Calculated properties

PBEsol gives phosphorus impurity at the (11$\bar{2}$3)[1$\bar{1}$00] symmetric tilt boundary in hexagonal close-packed ruthenium (one solute per 0.83 nm² of boundary area) (remark: the same calculation in r2SCAN missed its lab check) a segregation energy from a substitutional site in bulk Ru (negative if bound) (most stable site) of -1.69 eV.